Calculated properties

| Compound | Space group | Case | Functional | Result |
|---|---|---|---|---|
| zincblende aluminum monophosphide | F-43m, #216 | tungsten substitutional on aluminum (W_Al) | DD-RSH-CAM | nearest-neighbour W–P distance, charge state -1 2.34 Å; W off-site displacement, q = -1 0.06 Å |
| zincblende indium monophosphide | F-43m, #216 | tungsten in an interstitial position (W_i) | r2SCAN+rVV10 | nearest-neighbour W–P distance, charge state +4 2.40 Å; nearest-neighbour W–P distance, charge state +3 2.43 Å; nearest-neighbour W–P distance, charge state +2 2.48 Å; nearest-neighbour W–P distance, charge state +1 2.31 Å |
| zincblende boron monophosphide | F-43m, #216 | tungsten substitutional on boron (W_B) | r²SCAN | nearest-neighbour W–P distance, charge state +1 2.23 Å; W off-site displacement, q = +1 0.14 Å; nearest-neighbour W–P distance, charge state 0 2.20 Å; W off-site displacement, q = 0 0.08 Å; nearest-neighbour W–P distance, charge state -1 2.19 Å; W off-site displacement, q = -1 0.01 Å |